Sc5Mg2Pt2In (P4/mbm) was studied in r²SCAN, where its electric field gradient V<sub>zz</sub> at Mg equals 0.57 ×10²¹ V/m², its magnesium electric field gradient (EFG) asymmetry parameter equals 0.44, its absolute value of eQV_zz/h at the magnesium nucleus equals 2.76 MHz, its highest zero-field quadrupole resonance frequency of the Mg nuclei equals 0.800 MHz, its electric field gradient V<sub>zz</sub> at In equals 6.99 ×10²¹ V/m² and its indium electric field gradient (EFG) asymmetry parameter equals 0.00.

NbCoB (No. 62) was studied in r²SCAN, where its absolute value of eQV_zz/h at the cobalt nucleus equals 18.0 MHz, its highest zero-field quadrupole resonance frequency of the Co nuclei equals 3.85 MHz, its electric field gradient V<sub>zz</sub> at B equals 0.23 ×10²¹ V/m², its boron electric field gradient (EFG) asymmetry parameter equals 0.47, its absolute value of eQV_zz/h at the boron nucleus equals 0.225 MHz and its highest zero-field quadrupole resonance frequency of the B nuclei equals 0.116 MHz.

C<sub>8</sub>H<sub>16</sub>CuN<sub>4</sub>O<sub>2</sub> (No. 2) was studied in HSE, where its computed bandgap equals 3.54 eV.

SrCu<sub>2</sub>O<sub>3</sub> (No. 65) was studied in r²SCAN, where its E(VB) − E(VB−1) in the spin channel of the valence-band maximum equals 0.00 eV.

Within r²SCAN, K<sub>3</sub>Ta<sub>3</sub>Si<sub>2</sub>O<sub>13</sub> (No. 189) is found to have an electric field gradient V<sub>zz</sub> at Ta of -14.9 ×10²¹ V/m², a tantalum electric field gradient (EFG) asymmetry parameter of 0.07, an absolute value of eQV_zz/h at the tantalum nucleus of 1145 MHz, a highest zero-field quadrupole resonance frequency of the Ta nuclei of 245 MHz, an electric field gradient V<sub>zz</sub> at Si of 2.79 ×10²¹ V/m² and a silicon electric field gradient (EFG) asymmetry parameter of 0.00.

Mn<sub>2</sub>TiS<sub>4</sub> (No. 74) was studied in r²SCAN, where its atomic volume equals 19.4 Å³/atom.

Within r²SCAN+rVV10, C<sub>28</sub>H<sub>18</sub>N<sub>4</sub>O<sub>8</sub>Zn<sub>2</sub> (No. 2) is found to have an electric field gradient V<sub>zz</sub> at Zn of -4.04 ×10²¹ V/m², a zinc electric field gradient (EFG) asymmetry parameter of 0.47, an absolute value of eQV_zz/h at the zinc nucleus of 11.9 MHz and a highest zero-field quadrupole resonance frequency of the Zn nuclei of 3.43 MHz.

Within HSE, Sm<sub>2</sub>(SeO<sub>3</sub>)<sub>3</sub> (No. 2) (remark: 4f levels left out) is found to have a computed bandgap of 5.30 eV.

Within r²SCAN+rVV10, ZnNiMnTe3 (P21/m) is found to have a resistivity–mean free path product along the worst axis of 94.2 ×10⁻¹⁶ Ω m² and a current spin polarisation P of 29 %.

CaY<sub>2</sub>InN (No. 123) was studied in r²SCAN, where its Im ε<sub>inter</sub> at ħω = 0.5 eV equals 22, its Im ε<sub>inter</sub> at ħω = 0.75 eV equals 15, its Im ε<sub>inter</sub> at ħω = 1 eV equals 13, its Im ε<sub>inter</sub> at ħω = 1.25 eV equals 12, its Im ε<sub>inter</sub> at ħω = 1.5 eV equals 12 and its Im ε<sub>inter</sub> at ħω = 2 eV equals 14.

Within HSE, CaLa<sub>3</sub>N<sub>4</sub> (No. 221) is found to have a magnitude of the largest N magnetic moment within atomic spheres of 0.33 μB.

Within r²SCAN shifted to the HSE06 gap, AlSnIrO<sub>6</sub> (No. 163) is found to have an ordinary-ray index of refraction at a wavelength of 589 nm of 0.14 and a RI at 589 nm (along c) of 0.78.

Ca<sub>6</sub>Pd<sub>2</sub>N (No. 14) was studied in r²SCAN, where its closest Ca–N contact distance equals 2.39 Å and its closest Ca–Pd contact distance equals 2.89 Å.

Ca<sub>4</sub>RhIn (No. 15) was studied in r²SCAN, where its Bader volume averaged over Ca sites equals 18.1 Å³, its Bader volume averaged over Rh sites equals 37.7 Å³ and its Bader volume averaged over In sites equals 67.8 Å³.

Within r²SCAN+rVV10, OsICl₆ (C2/m) is found to have an atomic volume of 27.8 Å³/atom.

The 119Sn Mössbauer spectrum of MgFe4Sn6 (I-42m) was studied in r²SCAN, where its site-averaged isomer shift δ<sub>IS</sub> (CaSnO<sub>3</sub> or SnO<sub>2</sub> reference) equals 2.11 mm/s.

Ta<sub>2</sub>RhPd (No. 139) was studied in r²SCAN, where its Ta 5d electron count per atom (filled states) equals 3.9, its barycentre of the filled part of the Ta 5d band referenced to the Fermi energy equals -2.53 eV, its Rh 4d electron count per atom (filled states) equals 8.2, its barycentre of the filled part of the Rh 4d band referenced to the Fermi energy equals -3.12 eV, its Pd 4d electron count per atom (filled states) equals 9.1 and its barycentre of the filled part of the Pd 4d band referenced to the Fermi energy equals -4.12 eV.

C<sub>10</sub>H<sub>10</sub>F<sub>6</sub>N<sub>2</sub>Ti (No. 72) was studied in r²SCAN+rVV10, where its formation energy per atom equals -0.92 eV per atom.

Na<sub>2</sub>HgPtI<sub>6</sub> (No. 1) was studied in r²SCAN+rVV10, where its computed min. direct gap (incl. SOC) equals 1.39 eV.

Within r²SCAN, La4In3Sn (Pmm2) is found to have a computed bandgap of 0.00 eV.

Within r²SCAN, NaHF<sub>2</sub> (No. 166) is found to have a modulus of elasticity in shear of 10.2 GPa, a Young modulus of 28.1 GPa, a Poisson's ratio ν of 0.38, a crystallographic density D<sub>x</sub> of 2.21 g/cm³, a bulk modulus of 34.6 GPa and an A^U of 3.4. Experiment gives it a density of 2.14 g/cm³.

Ba<sub>4</sub>In<sub>5</sub> (No. 194) was studied in r²SCAN, where its atomic volume equals 36.8 Å³/atom.

Within HSE, CaB2O2(OH)4 (C2/c) is found to have a computed bandgap of 7.59 eV.

NiRh<sub>2</sub>Sn<sub>4</sub> (No. 12) was studied in r²SCAN, where its bandwidth of hyperbolic dispersion equals 0.00 eV and its average interband ε₂ between 800 and 2500 nm equals 38.